Calculated properties

compound	symmetry	system	theory	result
Hf2Pt3S7Se3	-	free-standing 2D crystal	PBEsol	cell parameter a 3.597 Å; b-axis lattice constant 15.20 Å; thickness excluding van der Waals radii 3.299 Å
IrGa2	P-62m	-	r2SCAN	cell parameter a 7.094 Å; c lattice constant 3.064 Å